At the ωB97M-V//r2SCAN+rVV10 level, the reaction [C7H17NO2Si]H* + Ru(EtCp)2 → [C7H17NO2Si]Ru(EtCp)* + EtCpH (Ru(EtCp)2 = bis(ethylcyclopentadienyl)ruthenium) at a full inhibitor layer of (3-aminopropyl)triethoxysilane (bound by APTES + H* → SiC7H18NO2* + C2H6O; 1.4 per nm²) on amorphous SiO$_2$ surface bearing 4.1 OH groups per nm² (supercell area of 1.45 nm²) (remark: not checked against measurements; an unconfirmed saddle; one patch of a glass that a learned potential made; the slab has a lower form) shows an apparent barrier (transition state vs. separated reactants) of 2.16 eV and an E$_{TS}$ − E$_{IS}$, with the adsorbed state as initial state (IS) of 3.14 eV.
At the r2SCAN+rVV10 level, the reaction Hf(OtBu)4 → C16H35HfO4* + H* (by C-H scission; Hf(OtBu)4 = tetrakis(tert-butoxo)hafnium) at a full inhibitor layer of (dimethylamino)trimethylsilane (bound by SiMe3(NMe2) → SiC5H14N* + ½ H2; 1.9 per nm²), less one molecule per cell, on bare (0001) face of ruthenium (supercell area of 1.57 nm²) (remark: not checked against measurements; an unconfirmed saddle; the inhibitors move aside, over an unknown barrier) shows an apparent barrier (transition state vs. separated reactants) of -0.62 eV, an E$_{TS}$ − E$_{IS}$, with the adsorbed state as initial state (IS) of 0.62 eV and an inhibitor-induced shift in transition-state energy (inhibited minus uninhibited surface, each at its best site) of 1.70 eV.